crystal	case	functional	remark	adsorption energy difference from the bare surface (positive if weaker) [eV]
H2 adsorbate on Ru(10-15) with a preadsorbed chd density of 1.8 nm⁻²	1.69 nm² cell, chd: 1,3-cyclohexadiene	rev-vdW-DF2	this method missed its lab check on clean surfaces; an adsorbed state may be short-lived; it may split as it lands; the clean surface's cell may differ in width	0.06